{"compound": "copper cadmium indium sulfide (CuCd2InS4)", "space_group": "No. 121", "method": "HSE06", "calculated bandgap [eV]": 1.5}
{"compound": "Zr-Rh-Ga compound ZrRh3Ga2", "space_group": "No. 164", "method": "r2SCAN", "optical reflectivity R at 450 nm [%]": 42, "optical reflectivity R at 550 nm [%]": 45, "optical reflectivity R at 633 nm [%]": 47, "optical reflectivity R at 650 nm [%]": 47}